Calculated properties

formula & case & theory & remark & result \\
\hline
diamond (Fd-3m) with Bi on 1.56% of the C sites (2.8×10²¹ cm⁻³) & periodic array of neutral dopants, at the undoped r2SCAN lattice, no spin-orbit coupling & HSE06 on r2SCAN geometries & this method missed its lab check & electron optical mass (pristine host, rigid-band model, same carrier concentration) 0.425 m_e; bare plasma energy for the same number of electrons in the rigid bands of the undoped host 3.00 eV \\
bare Ru(0001) & band of the rock of CH3 bonded to C (the 2nd highest in wavenumber of 5 such; 2 modes per cell) at the reacting site after the step SiH3(NiPr2) → SiH3* + NiPr2*, 1.0 nm² cell & GGA-PBEsol & such values missed their lab check in r2SCAN+rVV10; the product may have lower forms & harmonic vibrational frequency (intensity-weighted average) 1089 1/cm \\